Computed values

At the r²SCAN level, Zr6CP2 (C2/m) shows an unscreened free-carrier plasma energy ħω_p of 2.95 eV, a smallest principal Drude plasma energy ħω_p of 2.18 eV, a ħω of the lowest plasmon of 18.03 eV, a fraction of incident sunlight absorbed by an opaque specimen of 48 %, a luminous transmittance of a 10 nm thick film of 26 % and a hyperbolic window width of 0.00 eV.
According to r²SCAN, Mg9In2Ga (#123) has an unscreened free-carrier plasma energy ħω_p of 7.52 eV, a smallest principal Drude plasma energy ħω_p of 7.43 eV, a ħω of the lowest plasmon of 11.65 eV, a −Re(ε)/Im(ε) at a wavelength of 633 nm of 1.7, a fraction of incident sunlight absorbed by an opaque specimen of 17 % and a luminous transmittance of a 10 nm thick film of 19 %.
According to r²SCAN, CaAgAu4 (#216) has an unscreened free-carrier plasma energy ħω_p of 4.94 eV, a ħω of the lowest plasmon of 8.37 eV, a −Re(ε)/Im(ε) at a wavelength of 633 nm of 0.72, a fraction of incident sunlight absorbed by an opaque specimen of 33 %, a luminous transmittance of a 10 nm thick film of 33 % and a ⟨ε_2^inter⟩ (800–2500 nm) of 36.
At the r²SCAN level, CaNi9Si3 (C2/m) shows an unscreened free-carrier plasma energy ħω_p of 3.12 eV, a smallest principal Drude plasma energy ħω_p of 2.76 eV, a ħω of the lowest plasmon of 17.51 eV, a −Re(ε)/Im(ε) at a wavelength of 633 nm of 0.39, a fraction of incident sunlight absorbed by an opaque specimen of 36 % and a luminous transmittance of a 10 nm thick film of 25 %.
At the r²SCAN level, ScNi3C (#221) shows an unscreened free-carrier plasma energy ħω_p of 3.48 eV, a ħω of the lowest plasmon of 10.35 eV, a fraction of incident sunlight absorbed by an opaque specimen of 52 %, a luminous transmittance of a 10 nm thick film of 33 % and a ⟨ε_2^inter⟩ (800–2500 nm) of 24.
According to r²SCAN, Pa7Te (#225) has an unscreened free-carrier plasma energy ħω_p of 5.18 eV, a ħω of the lowest plasmon of 13.85 eV, a −Re(ε)/Im(ε) at a wavelength of 633 nm of 0.44, a fraction of incident sunlight absorbed by an opaque specimen of 26 %, a luminous transmittance of a 10 nm thick film of 11 % and a ⟨ε_2^inter⟩ (800–2500 nm) of 68.
According to r²SCAN, Y5AlS4 (#87) has an unscreened free-carrier plasma energy ħω_p of 3.72 eV, a smallest principal Drude plasma energy ħω_p of 3.43 eV, a ħω of the lowest plasmon of 14.97 eV, a −Re(ε)/Im(ε) at a wavelength of 633 nm of 0.13, a fraction of incident sunlight absorbed by an opaque specimen of 52 % and a luminous transmittance of a 10 nm thick film of 46 %.
According to r2SCAN+rVV10, Sn5AsTe4 (#79) has an unscreened free-carrier plasma energy ħω_p of 4.08 eV, a smallest principal Drude plasma energy ħω_p of 3.47 eV, a ħω of the lowest plasmon of 15.03 eV, a −Re(ε)/Im(ε) at a wavelength of 633 nm of 0.46, a fraction of incident sunlight absorbed by an opaque specimen of 34 % and a luminous transmittance of a 10 nm thick film of 12 %.
At the r²SCAN level, Ti3InB (Pm-3m) shows an unscreened free-carrier plasma energy ħω_p of 1.51 eV, a ħω of the lowest plasmon of 9.43 eV, a fraction of incident sunlight absorbed by an opaque specimen of 49 %, a luminous transmittance of a 10 nm thick film of 14 % and a ⟨ε_2^inter⟩ (800–2500 nm) of 17.
According to r²SCAN, Ta13W3 (#38) has an unscreened free-carrier plasma energy ħω_p of 7.33 eV, a smallest principal Drude plasma energy ħω_p of 7.23 eV, a ħω of the lowest plasmon of 22.79 eV, a −Re(ε)/Im(ε) at a wavelength of 633 nm of 0.03, a fraction of incident sunlight absorbed by an opaque specimen of 34 % and a luminous transmittance of a 10 nm thick film of 32 %.
According to r²SCAN, Ba2Ag6AuZn (#12) has an unscreened free-carrier plasma energy ħω_p of 3.52 eV, a smallest principal Drude plasma energy ħω_p of 2.36 eV, a ħω of the lowest plasmon of 7.73 eV, a −Re(ε)/Im(ε) at a wavelength of 633 nm of 0.94, a fraction of incident sunlight absorbed by an opaque specimen of 33 % and a luminous transmittance of a 10 nm thick film of 41 %.
At the r²SCAN level, Ta3Nb2W (#74) shows an unscreened free-carrier plasma energy ħω_p of 7.29 eV, a smallest principal Drude plasma energy ħω_p of 6.64 eV, a ħω of the lowest plasmon of 14.35 eV, a −Re(ε)/Im(ε) at a wavelength of 633 nm of 0.16, a fraction of incident sunlight absorbed by an opaque specimen of 33 % and a luminous transmittance of a 10 nm thick film of 29 %.
According to r²SCAN, Ti6PtC4 (#63) has an unscreened free-carrier plasma energy ħω_p of 3.02 eV, a smallest principal Drude plasma energy ħω_p of 1.68 eV, a ħω of the lowest plasmon of 11.59 eV, a fraction of incident sunlight absorbed by an opaque specimen of 45 %, a luminous transmittance of a 10 nm thick film of 27 % and a hyperbolic window width of 0.00 eV.
At the r²SCAN level, Zr10Bi7 (#162) shows an unscreened free-carrier plasma energy ħω_p of 2.11 eV, a smallest principal Drude plasma energy ħω_p of 1.94 eV, a ħω of the lowest plasmon of 16.96 eV, a −Re(ε)/Im(ε) at a wavelength of 633 nm of 0.02, a fraction of incident sunlight absorbed by an opaque specimen of 46 % and a luminous transmittance of a 10 nm thick film of 28 %.
At the r²SCAN level, Ba2Ir5B4 (#69) shows an unscreened free-carrier plasma energy ħω_p of 3.22 eV, a smallest principal Drude plasma energy ħω_p of 3.02 eV, a ħω of the lowest plasmon of 13.47 eV, a fraction of incident sunlight absorbed by an opaque specimen of 52 %, a luminous transmittance of a 10 nm thick film of 29 % and a hyperbolic window width of 0.00 eV.
At the r²SCAN level, SrIn2GeSi (#156) shows an unscreened free-carrier plasma energy ħω_p of 1.66 eV, a smallest principal Drude plasma energy ħω_p of 1.21 eV, a ħω of the lowest plasmon of 12.55 eV, a fraction of incident sunlight absorbed by an opaque specimen of 52 %, a luminous transmittance of a 10 nm thick film of 18 % and a hyperbolic window width of 0.00 eV.